Calculated properties

At the RPBE//rev-vdW-DF2 level, the reaction SiCl2I2* → SiCl2I* + I* on Si-terminated CoSi2(111) (remark: not checked against measurements) shows a ΔE_rxn (species adsorbed separately) of -0.94 eV.
According to r2SCAN ΔSCF on r2SCAN+rVV10 geometries, a surface Si atom (bonded to F and 2 O, and to C of the adsorbate; 1.2 Å below the adsorbate-free surface's top heavy atom) beside reacted AlMe2Cl (split into CH3AlCl (on O) and CH3 (on Si)) on F/a-SiO₂ at 4.1 F atoms nm⁻² (surface coverage 0.69 nm⁻²) (remark: its lab check passed, but had no case like this; one small patch, and a learned potential made the glass; the surface is metastable, as it has a lower form; other products may be lower) has a Si 2p3/2 core ionization energy (relative to the vacuum level of the surface with no adsorbate, calibrated using one experimental peak) of 109.03 eV, a Si 2p3/2 CLS relative to the substrate component of -0.48 eV, an initial-state Si 2p3/2 chemical shift referenced to the substrate signal of -0.54 eV and a Si 2p3/2 core-level shift from the substrate line (final-state part only) of 0.06 eV.
At the r2SCAN+rVV10 level, one H2 molecule in Nb₂O₅ in non-crystalline form (site of lowest insertion energy in one supercell, nearest atom of the unperturbed glass 2.62 Å from its center, tightest contact H–O 2.45 Å, thermal motion neglected) (remark: a learned potential made the glass) shows a highest harmonic frequency of the guest (host atoms fixed) of 4230 cm^-1, a 2nd highest harmonic vibrational wavenumber of the guest in the rigid glass of 680 cm^-1, a 3rd highest harmonic vibrational wavenumber of the guest in the rigid glass of 360 cm^-1, a 4th highest harmonic frequency of the guest (host atoms fixed) of 280 cm^-1, a 5th highest harmonic frequency of the guest (host atoms fixed) of 230 cm^-1 and a 6th highest harmonic frequency of the guest (host atoms fixed) of 170 cm^-1.
According to HSE06, S on O's site in monoclinic HfO2 (space group P21/c) (charge +3, spin 1/2, on the O site with 3 Hf at a mean 2.08 Å, about C1 symmetry, nucleus: Hf with 7 O at 2.09 to 2.25 Å and 1 S at 2.61 Å, 2.61 Å from the atom with the most spin) (remark: this charge is never the stable one; the isotropic part lacks core polarization) has an A_iso(¹⁷⁷Hf) of -9.89 MHz and an axial part (A∥ − A_iso)/2 of the ¹⁷⁷Hf hyperfine tensor of 0.59 MHz.